DFT results

Formula; Symmetry; System; Functional; Remark; Result
FrGaP; Immm; Si substitutional on P (Si_P), x_Si = 16.7%; r2SCAN; -; "lattice parameter along the a axis 3.930 Å; b lattice parameter 9.635 Å; unit-cell edge length c 11.08 Å; average distance from the dopant site to its 2 nearest neighbors 2.330 Å; relative change in volume per atom 1.313 %"
Mg2Zn3S4Se; Cm; neutral S-site vacancy (V_S) (site 4 of 4), simulation box of 30 atoms; HSE06; -; "calculated largest gap near EF 2.559 eV; calculated occupied-unoccupied gap 2.559 eV"
Pd4AuZn5; P4/mmm; neutral Zn-site vacancy (V_Zn) (site 2 of 3), 40-atom supercell, elemental reference states; MACE-MPA-0 (machine-learned potential); -; formation enthalpy 1.01 eV
WMo3Se8; Cm; -; rev-vdW-DF2; -; "calculated density 7.431 g/cm3; ⟨dNN⟩ 2.540 Å; lattice parameter along the a axis 13.15 Å; b lattice parameter 3.307 Å; unit-cell edge length c 11.46 Å; angle between the a and c axes of the conventional cell 98.35 deg"
Ta3Mn; P4/mmm; (110) surface, 6.6-Å-thick slab; HSE06; -; density of states within about 0.2 eV of the Fermi energy 0.992 states/eV per atom
Mo2NiAl5; P4/mmm; -; PBEsol; -; density of states within about 0.4 eV of the Fermi energy 0.669 states/eV per atom
Nb6PtAg; Pm-3; Au substitutional on Pt (Au_Pt), sublattice concentration 1/4; AM05; doubtful: it includes the strain energy of another functional's geometry; ΔE_sub 1.19 eV
neptunium antimonide; Fm-3m; -; PBEsol; -; total magnetic moment per atom 1.98 Bohr magnetons per atom
Ir4Rh4Ni; -; (110)-oriented film, approximately 11 Å thick, indexed in the ordered unit cell, with Pt on the outermost Ir sites; HSE06; -; work function φ 5.31 eV
Zr5AlSn3; P63/mcm; -; LDA; -; density of states within about 0.4 eV of the Fermi energy 0.676 states/eV per atom
Ge7SbSSe6Te; P1; near configuration; PET-OMAD-S (machine-learned potential); doubtful: it includes the strain energy of another functional's geometry; energy of the pair relative to the two isolated defects 0.474 eV
Ni3AgCu4; Pmm2; -; r2SCAN+rVV10; -; "density of states within about 0.4 eV of the Fermi energy 0.793 states/eV per atom; spin polarization near the Fermi level -46.03 %; largest local spin magnetic moment μ_spin 0.534 μB"
Y2PtSi; P21/m; -; r2SCAN; -; V/N 22.5 A^3/atom
Hf2Ge; I4/mcm; Sc substitutional on Hf (Sc_Hf), sublattice concentration 1/16; r2SCAN; -; "lattice parameter along the a axis 6.605 Å; unit-cell edge length c 5.272 Å; average distance from the dopant site to its 15 nearest neighbors 3.211 Å; relative change in volume per atom 0.431 %"
HfTi4N; P-1; neutral Hf on the Ti site (Hf_Ti) (14-fold site), 36-atom supercell, elemental reference states; SevenNet-l3i5 (machine-learned potential); -; formation enthalpy 0.14 eV
TiV3C2P2; P3m1; -; r2SCAN; -; "lattice parameter along the a axis 3.092 Å; unit-cell edge length c 10.98 Å"
SnSe5; C2/m; ultrathin sheet, 2L; TASK; -; electron affinity (EA) 4.83 eV
BaAuGa2; R-3m; (11-20) surface, 8.8 Å film; TM; -; work function φ 2.93 eV
KLaYMnO5; Imm2; -; SevenNet-0 (machine-learned potential); doubtful: the cell and its end members may not have kept one structure; enthalpy of mixing ΔH_mix from the Immm end members KY2MnO5 and KLa2MnO5 8.537 meV atom⁻¹
Ge3Pb5; Fmm2; -; r2SCAN; -; heat of formation 0.22 eV atom⁻¹
Ta2SnO6; C2/c; Ge substituting for Sn, 1 in 4; PBEsol; -; ΔE_sub 0.43 eV
L12 Fe3Ni; Pm-3m; -; MACE-MPA-0 (machine-learned potential); -; elastic Debye temperature θD 353.1 K
bcc tantalum; -; Y at a substitutional site (Y_Ta), sublattice concentration 1/32; r2SCAN+rVV10; -; density of states within about 0.4 eV of the Fermi energy 1.246 states/eV per atom
WPt2Ni2; C2/m; neutral H at an interstitial site (H_i), simulation box of 30 atoms; PBEsol; -; density of states within about 0.4 eV of the Fermi energy 0.788 states/eV per atom
KTaN2; I-42d; (110) surface, 8.2 Å film; sX-LDA; -; electron affinity (EA) 2.62 eV
Mg2Sc3Ag3; P-1; neutral Mg on the Ag site (Mg_Ag) (8-fold site), 32-atom supercell, elemental reference states; WC; doubtful: it includes the strain energy of another functional's geometry; formation enthalpy 0.56 eV
MoAl; Fd-3m; -; PBEsol; doubtful; mean Fermi velocity ⟨vF⟩ 4.558 10⁵ m/s
TaMo; P4mm; (110) surface, 9.0 Å film; HSE06; -; work function φ 4.69 eV
Cs2RbTcO4; I-42m; -; SG4; -; V/N 23.5 A^3/atom
TiSnSi2O8; Pmmm; -; PBEsol; -; V/N 9.7 A^3/atom
cuprous chromite; Cmcm; Cd substitutional on Cu (Cd_Cu), sublattice concentration 1/8; WC; doubtful: it includes the strain energy of another functional's geometry; ΔE_sub 0.79 eV
Co2AlSiGe2; P-4m2; -; vdW-DF3-opt2; -; V/N 14.1 A^3/atom